single oxygen vacancy near the interface between (100)-oriented orthorhombic Hf$_{0.5}$Zr$_{0.5}$O$_2$ and the amorphous SiO$_2$ beneath it, 0.3 Å into the orthorhombic Hf0.5Zr0.5O2 from interface 1, at a site bonded to 1 Hf + 1 Si + 1 Zr / HSE06 (remark: one site in one model; this method missed its lab check) / vertical level above valence band of orthorhombic Hf0.5Zr0.5O2 (charge -1 to -2) 5.81 eV / relaxation energy after the vertical transition from charge -1 to -2 0.76 eV / vertical level above valence band of orthorhombic Hf0.5Zr0.5O2 (charge -2 to -1) 4.08 eV / relaxation energy after the vertical transition from charge -2 to -1 0.97 eV / mass-weighted displacement ΔQ between charge states -1 and -2 2.8 amu^½ Å